Formula, Space group, Theory, Result
cobaltous hydroxide (Co(OH)2), No. 12, r2SCAN+U+rVV10, average net Bader charge per Co atom 1.43 e; average net Bader charge per O atom -1.29 e; average net Bader charge per H atom 0.57 e
La8CN3, No. 12, r2SCAN+rVV10, average net Bader charge per La atom 0.95 e; average net Bader charge per C atom -1.99 e; average net Bader charge per N atom -1.82 e